Calculated properties

LaNi2 in Fd-3m, on the lattice of LaRh2 / DFT-r2SCAN / lowest optical phonon at the zone centre (negative if imaginary): 70.35 cm⁻¹
ordered Hg0.25Cd0.75Se0.75Te0.25 in P3m1 / DFT-r2SCAN / lowest optical phonon at the zone centre (negative if imaginary): 19.17 cm⁻¹
α-SeO2, -1% biaxial strain in the (001) plane / MACE-MPA-0+D3(BJ) (machine-learned potential) / lowest optical phonon at the zone centre (negative if imaginary): 27.38 cm⁻¹
TiIrCoGe in I-4m2 / SG4 / lowest optical phonon at the zone centre (negative if imaginary): 121.9 cm⁻¹